Simulation summary

With optB86b-vdW, we obtain for a two-dimensional crystal of monoclinic W2S3Se in No. 11 (1 layer) (remark: doubtful) an ionization energy of 5.48 eV.
Calculations on the (0001) surface of trigonal SnO2 (tin oxide) in No. 152 (8.3 Å film) with LDA yield an ionization energy of 7.69 eV. In experiments on SnO2 (P42/mnm), the ionisation energy is 8.6 eV.